Computed values

At the DFT (LDA) level, a gold atom occupying a ruthenium lattice site (site 8 of 9) in Ru9Ir7 (P3m1) (x_Au = 11.1%) shows a density of states within about 0.4 eV of the Fermi energy of 0.918 states/eV per atom.
At the hybrid DFT (HSE06) level, YRh2Sn (P4/mmm) shows a density of states within about 0.4 eV of the Fermi energy of 0.472 states/eV per atom.